DFT results

r²SCAN+rVV10 run on a 3-atom Bi cluster on Mo(110), with half a layer of O in threefold hollows (2×1), lowest flat-lying form finished: shortest Bi-Bi distance in the cluster = 3.01 Å, shortest bond length to surface Mo = 2.79 Å, Bader charge transfer from the cluster to the support (positive when the cluster loses electrons) = 0.16 e, Σm_Hirshfeld over the cluster atoms (spin only) = 0.0 Bohr magnetons, adhesion energy relative to the free cluster frozen in its supported geometry (positive = bound) = 6.20 eV